Calculated properties

| crystal | space group | system | method | remark | result |
|---|---|---|---|---|---|
| intermetallic TiCo₄Pt | #216 | -1.5% biaxial strain in the (111) plane | SevenNet-l3i5 (machine-learned potential) | - | energy difference ΔE with respect to the unstrained lattice -0.319 meV atom⁻¹; average in-plane normal stress (+ tensile, − compressive) -3.593 GPa |
| molybdenum oxide MoO₃ | #63 | +1% uniaxial strain along [010], other dimensions held | rev-vdW-DF2 | - | energy difference ΔE with respect to the unstrained lattice -0.089 meV atom⁻¹; uniaxial stress (tension positive) 0.250 GPa |
| Fe3Ir2Ni5 | P3m1 | +3% uniaxial strain along [0001], other dimensions held | PET-OMat-S (machine-learned potential) | - | energy difference ΔE with respect to the unstrained lattice 10.68 meV atom⁻¹; uniaxial stress (tension positive) 9.149 GPa |
| CdBiAsO₅ | #2 | +1.5% biaxial strain in the (001) plane | MACE-MPA-0 (machine-learned potential) | - | energy difference ΔE with respect to the unstrained lattice 1.890 meV atom⁻¹; average in-plane normal stress (+ tensile, − compressive) 1.277 GPa |
| φ-AgIn₂ | - | +1.5% uniaxial strain along [001], other dimensions held | LDA | doubtful: the k-mesh, or the interpolation on it, may be too coarse | energy difference ΔE with respect to the unstrained lattice 1.230 meV atom⁻¹; uniaxial stress (tension positive) 1.481 GPa |
| indium gallium aluminum arsenide InGa₂AlAs₄ | #6 | -1.5% uniaxial strain along [100] | PBEsol | - | energy difference ΔE with respect to the unstrained lattice 1.683 meV atom⁻¹; uniaxial stress (tension positive) -1.434 GPa |
| SiSn | #164 | +2% uniaxial strain along [11-20], other dimensions held | CHGNet 0.3.0 (machine-learned potential) | - | energy difference ΔE with respect to the unstrained lattice 2.831 meV atom⁻¹; uniaxial stress (tension positive) 1.748 GPa |
| GeF₄ | #15 | +3% biaxial strain in the (010) plane | rVV10 | - | energy difference ΔE with respect to the unstrained lattice 1.804 meV atom⁻¹; average in-plane normal stress (+ tensile, − compressive) 0.618 GPa |
| Ge3Si2C | Cm | -2% biaxial strain in the (001) plane | PET-OMat-S (machine-learned potential) | - | energy difference ΔE with respect to the unstrained lattice 8.845 meV atom⁻¹; average in-plane normal stress (+ tensile, − compressive) -3.918 GPa |
| GeSi₂ | #164 | +2.4% biaxial strain in the (0001) plane, other dimensions held | r²SCAN | - | energy difference ΔE with respect to the unstrained lattice 16.21 meV atom⁻¹; average in-plane normal stress (+ tensile, − compressive) 5.050 GPa |
| In₅P₄Sb | #119 | +1.5% uniaxial strain along [001], other dimensions held | r²SCAN | - | energy difference ΔE with respect to the unstrained lattice 1.674 meV atom⁻¹; uniaxial stress (tension positive) 1.350 GPa |
| SrPbCu4O6 | C2/m | -4.5% uniaxial strain along [100], other dimensions held | GAM | - | energy difference ΔE with respect to the unstrained lattice 22.73 meV atom⁻¹; uniaxial stress (tension positive) -11.52 GPa |
| Cd₂Zn₄STe₂Se₃ | #8 | -3% biaxial strain in the (001) plane | Stillinger-Weber (force field) | - | energy difference ΔE with respect to the unstrained lattice 20.58 meV atom⁻¹; average in-plane normal stress (+ tensile, − compressive) -4.454 GPa |
| calcium copper arsenide CaCu₄As₂ | #166 | +3.6% shear strain between [11-20] and [1-100] | PET-OMat-S (machine-learned potential) | - | energy difference ΔE with respect to the unstrained lattice 2.852 meV atom⁻¹; shear component of the stress tensor 1.553 GPa |
| TiSeS₄ | #10 | -3.6% biaxial strain in the (100) plane | LDA | doubtful: it relaxed to a cell whose proportions differ from the given one's by over 8% | energy difference ΔE with respect to the unstrained lattice 27.75 meV atom⁻¹; average in-plane normal stress (+ tensile, − compressive) -6.918 GPa |
| InAl₅As₅Sb | #8 | -0.8% uniaxial strain along [010] | PET-OMat-S (machine-learned potential) | - | energy difference ΔE with respect to the unstrained lattice 0.466 meV atom⁻¹; uniaxial stress (tension positive) -0.730 GPa |
| zirconium nickel oxide Zr₃NiO | #63 | -3% biaxial strain in the (001) plane | PET-MAD-S 1.6 (machine-learned potential) | - | energy difference ΔE with respect to the unstrained lattice 25.04 meV atom⁻¹; average in-plane normal stress (+ tensile, − compressive) -8.625 GPa |
| NaAgCdSeS | #156 | +1.5% uniaxial strain along [1-100] | r²SCAN | - | energy difference ΔE with respect to the unstrained lattice 0.736 meV atom⁻¹; uniaxial stress (tension positive) 0.750 GPa |
| In₂Ga₅PSb₆ | #160 | +2.4% uniaxial strain along [0001] | r²SCAN | - | energy difference ΔE with respect to the unstrained lattice 5.038 meV atom⁻¹; uniaxial stress (tension positive) 2.323 GPa |
| Nb6C5N | P-31m | -0.5% biaxial strain in the (0001) plane | PET-OMAD-S (machine-learned potential) | - | energy difference ΔE with respect to the unstrained lattice 1.022 meV atom⁻¹; average in-plane normal stress (+ tensile, − compressive) -3.046 GPa |
| α-TeO₂ | - | -1% uniaxial strain along [001] | TM | - | energy difference ΔE with respect to the unstrained lattice 0.614 meV atom⁻¹; uniaxial stress (tension positive) -1.093 GPa |
| intermetallic SrCu₄Sn₂ | #140 | +1.2% biaxial strain in the (001) plane | HSE06 | doubtful | energy difference ΔE with respect to the unstrained lattice 2.466 meV atom⁻¹ |
| rhombohedral graphite (C) | - | -0.75% uniaxial strain along [11-20] | rev-vdW-DF2 | - | energy difference ΔE with respect to the unstrained lattice 1.630 meV atom⁻¹; uniaxial stress (tension positive) -7.805 GPa |
| hafnium nickel germanide HfNi₆Ge₆ | #191 | -0.75% biaxial strain in the (0001) plane | MACE-MPA-0 (machine-learned potential) | - | energy difference ΔE with respect to the unstrained lattice 1.421 meV atom⁻¹; average in-plane normal stress (+ tensile, − compressive) -2.249 GPa |
| Al₆C₃N₂ | #166 | -1% uniaxial strain along [1-100] | PBEsol | - | energy difference ΔE with respect to the unstrained lattice 0.920 meV atom⁻¹; uniaxial stress (tension positive) -2.448 GPa |
| Cd6S2Se3Te | Pm | +1.6% uniaxial strain along [001], other dimensions held | PBEsol | - | energy difference ΔE with respect to the unstrained lattice 1.489 meV atom⁻¹; uniaxial stress (tension positive) 1.307 GPa |
| HfZr₂S₃Se₃ | #146 | -1% uniaxial strain along [11-20] | PET-MAD-S 1.6+D3(BJ) (machine-learned potential) | - | energy difference ΔE with respect to the unstrained lattice 0.850 meV atom⁻¹; uniaxial stress (tension positive) -1.212 GPa |
| In₃Al₂As₂Sb₃ | #8 | -1% biaxial strain in the (001) plane | r²SCAN | - | energy difference ΔE with respect to the unstrained lattice 1.776 meV atom⁻¹; average in-plane normal stress (+ tensile, − compressive) -0.949 GPa |
| guanajuatite (Bi₂Se₃) | - | +1.5% uniaxial strain along [010] | GFN1-xTB (tight binding) | doubtful: it relaxed to a cell whose proportions differ from the given one's by over 8% | energy difference ΔE with respect to the unstrained lattice 1.078 meV atom⁻¹; uniaxial stress (tension positive) 0.902 GPa |
| BaSb3 | P21/c | -3.6% biaxial strain in the (001) plane, other dimensions held | PBEsol | - | energy difference ΔE with respect to the unstrained lattice 19.95 meV atom⁻¹; average in-plane normal stress (+ tensile, − compressive) -2.327 GPa |
| Cd3Hg2ZnTe6 | Cm | +1.5% biaxial strain in the (001) plane | Stillinger-Weber (force field) | - | energy difference ΔE with respect to the unstrained lattice 3.459 meV atom⁻¹; average in-plane normal stress (+ tensile, − compressive) 1.107 GPa |
| Cu8Ge | I4/mmm | -1% biaxial strain in the (001) plane | PET-MAD-S 1.6 (machine-learned potential) | - | energy difference ΔE with respect to the unstrained lattice 0.968 meV atom⁻¹; average in-plane normal stress (+ tensile, − compressive) -1.355 GPa |